First-principles data

According to ωB97M-V//r2SCAN+rVV10, a full inhibitor layer of acetylacetone (enol) (bound by Hacac + OH* → C5H7O2* + H2O) on amorphous Al<sub>2</sub>O<sub>3</sub> with 7.2 OH per 100 Å² of surface (1.11 nm² cell, 3.6 molecules per nm²) (remark: r2SCAN+rVV10 missed its lab check on layers' densities and losses; one patch of a glass that a learned potential made; the slab has a lower form) has a mean reaction energy per molecule of -0.45 eV and a reaction energy of putting back the most weakly held molecule of -0.10 eV.

According to HSE06-D3(BJ)//r2SCAN+rVV10, a full inhibitor layer of CF3C2H4SH (bound by CF3C2H4SH + OH* → C3H4SF3* + H2O) on amorphous SiO<sub>2</sub> with 4.1 OH per 100 Å² of surface (1.45 nm² cell, 3.4 molecules per nm²) (remark: r2SCAN+rVV10 missed its lab check on layers' densities and losses; one patch of a glass that a learned potential made; the full layer is unfavourable at 200 °C and 100 Pa; the slab has a lower form; this layer may not form) has a mean reaction energy per molecule of 0.31 eV and a reaction energy of putting back the most weakly held molecule of 0.38 eV.

At the RPBE//r2SCAN+rVV10 level, a full inhibitor layer of p-toluidine (bound by toluidine → C7H8N* + ½ H2) on Cu (111), bare (1.48 nm² cell, 4.0 molecules per nm²) (remark: r2SCAN+rVV10 missed its lab check on layers' densities and losses) shows a mean reaction energy per molecule of 1.42 eV and a reaction energy of putting back the most weakly held molecule of 1.84 eV.

According to optB88-vdW//r2SCAN+rVV10, a full inhibitor layer of acetylacetone (enol) (bound by Hacac → C5H7O2* + ½ H2) on Ru (0001), bare (1.57 nm² cell, 2.5 molecules per nm²) (remark: r2SCAN+rVV10 missed its lab check on layers' densities and losses) has a mean reaction energy per molecule of -1.49 eV and a reaction energy of putting back the most weakly held molecule of -0.92 eV.

According to ωB97M-V//r2SCAN+rVV10, a full inhibitor layer of hexanethiol (bound by HexSH + OH* → C6H13S* + H2O) on amorphous HfO<sub>2</sub> with 6.7 OH per 100 Å² of surface (1.19 nm² cell, 4.2 molecules per nm²) (remark: r2SCAN+rVV10 missed its lab check on layers' densities and losses; one patch of a glass that a learned potential made; the full layer is unfavourable at 200 °C and 100 Pa) has a mean reaction energy per molecule of -0.21 eV and a reaction energy of putting back the most weakly held molecule of -0.10 eV.

At the optB88-vdW//r2SCAN+rVV10 level, a full inhibitor layer of butanethiol (bound by BuSH → C4H9S* + ½ H2) on clean TiN(100) (1.78 nm² cell, 5.6 molecules per nm²) (remark: r2SCAN+rVV10 missed its lab check on layers' densities and losses; its electronic state is in doubt) shows a mean reaction energy per molecule of -1.49 eV and a reaction energy of putting back the most weakly held molecule of -1.04 eV.

At the RPBE//r2SCAN+rVV10 level, a full inhibitor layer of methanethiol (bound by MeSH → CH3S* + ½ H2) on W (110), bare (1.48 nm² cell, 8.1 molecules per nm²) (remark: r2SCAN+rVV10 missed its lab check on layers' densities and losses; its electronic state is in doubt) shows a mean reaction energy per molecule of -0.90 eV and a reaction energy of putting back the most weakly held molecule of 0.55 eV.

According to rev-vdW-DF2//r2SCAN+rVV10, a full inhibitor layer of butanethiol (bound by BuSH → C4H9S* + ½ H2) on Mo(110) with a (2×1) overlayer of 0.5 ML O in threefold hollow sites (1.82 nm² cell, 5.0 molecules per nm²) (remark: r2SCAN+rVV10 missed its lab check on layers' densities and losses) has a mean reaction energy per molecule of -1.67 eV and a reaction energy of putting back the most weakly held molecule of -1.41 eV.

According to rev-vdW-DF2//r2SCAN+rVV10, a full inhibitor layer of butanethiol (bound by BuSH + NH2* → C4H9S* + NH3) on amorphous Si3N4 with 4.3 NH2 and 4.3 NH per nm² (1.16 nm² cell, 2.6 molecules per nm²) (remark: r2SCAN+rVV10 missed its lab check on layers' densities and losses; one patch of a glass that a learned potential made; the slab has a lower form; this layer may not form) has a mean reaction energy per molecule of -0.39 eV and a reaction energy of putting back the most weakly held molecule of -0.41 eV.